Q: What does DFT-r2SCAN give for LiTi$_2$Ir$_3$ (space group P4/mmm)?
A: The incompressibility is 205 GPa.

Q: What does r2SCAN+rVV10 give for In24OsAs7Te24 (space group Cm)?
A: The formation energy per atom is -0.30 eV per atom.

Q: What does DFT-r2SCAN give for Co$_8$Sn (space group I4/mmm)?
A: The average volume per atom is 11.8 A^3/atom.

Q: What does DFT-r2SCAN give for Tc$_2$FeSi (space group Fm$\bar{3}$m)?
A: The lowest energy change on exchanging the positions of two dissimilar atoms is 0.83 eV.

Task: estimate the DFT-r2SCAN result for Lu$_3$BC$_3$ (space group Cmcm).
Answer: average volume per atom 13.8 A^3/atom

Q: What does r2SCANh give for In3AsS2 (space group Immm)?
A: The formation energy per atom is -0.49 eV per atom.

Task: estimate the DD-r2SCANH with spin-orbit coupling result for NaPaO$_3$ (space group Pm$\bar{3}$m).
Answer: theoretical energy band gap 5.17 eV

Task: estimate the DFT-HSE06 result for Sm3Ga5O12 (space group Ia-3d).
Answer: average volume per atom 12.0 A^3/atom

Task: estimate the r2SCAN+rVV10 result for the P$_4$S$_4$ (001) surface (space group P2$_1$/c).
Answer: surface formation energy 0.19 J/m²

Q: What does DFT-r2SCAN give for the MgZnGa (31$\bar{1}$) surface (space group C2/m)?
A: The surface formation energy is 0.73 J/m².

Task: estimate the DFT-r2SCAN result for ZrNb7Ga24 (space group P4/mmm).
Answer: incompressibility 133 GPa

Q: What does r2SCAN+U give for kanonaite (MnAlSiO$_5$)?
A: The net magnetic moment μ is 0.00 μ_B/atom.

Q: What does DFT-r2SCAN give for the ZnAl$_2$Se$_2$S$_2$ (100) surface (space group C2)?
A: The surface formation energy is 0.60 J/m².

Q: What does DFT-HSE06 give for BeCdSi2Sb4 (space group I-4)?
A: The formation energy per atom is 0.04 eV per atom.

Task: estimate the DFT-r2SCAN result for gittinsite (CaZrSi$_2$O$_7$).
Answer: volumetric mass density 3.64 g/cc, decomposition energy ΔE$_d$ (compound minus competing phases) 9 meV/atom and cohesive energy 6.71 eV per atom
Measurements on it find a density of 3.62 g/cm³ (gittinsite, calculated from X-ray cell).

Task: estimate the DFT-r2SCAN result for Gd$_5$Pt$_2$Sb (space group I4/mcm).
Answer: incompressibility 59 GPa

Task: estimate the DFT-r2SCAN result for Sc4SbTe3 (space group P63/mmc).
Answer: G 41 GPa and elastic modulus 102 GPa

Q: What does DFT-r2SCAN give for the Ca$_2$FeN$_2$ (11$\bar{1}$) surface (space group C2/m)?
A: The surface formation energy is 1.03 J/m².

Task: estimate the r2SCAN+rVV10 result for BaGa$_2$GeS$_6$ (space group P1).
Answer: average volume per atom 23.1 A^3/atom

Q: What does DFT-r2SCAN give for Mg6Ge2Si (space group Immm)?
A: The G is 50 GPa and the elastic modulus is 116 GPa.

Q: What does DFT-HSE06 give for K$_2$SrNb$_5$SbCl$_{18}$ (space group P1)?
A: The net magnetic moment μ is 0.00 μ_B/atom.

Task: estimate the DFT-r2SCAN result for Zr3InC (space group Pm-3m).
Answer: incompressibility 140 GPa

Q: What does DFT-r2SCAN give for the Sc$_2$MnNi$_3$ (10$\bar{1}$3) surface (space group P6$_3$/mmc)?
A: The surface formation energy is 1.87 J/m².

Q: What does DFT-HSE06 give for MgB$_2$C$_2$ (space group Cmce)?
A: The theoretical minimum direct band gap is 2.02 eV.